Calculated properties

crystal  symmetry  method  field gradient Vzz (Zr) [×10²¹ V/m²]  field gradient's asymmetry (Zr)  quadrupole coupling size (Zr) [MHz]  highest NQR line (Zr) [MHz]  field gradient Vzz (In) [×10²¹ V/m²]  field gradient's asymmetry (In)
Sc$_9$ZrIn$_2$  P4/mmm, tetragonal  DFT-r2SCAN  2.74  0.00  11.6  3.49  4.13  0.00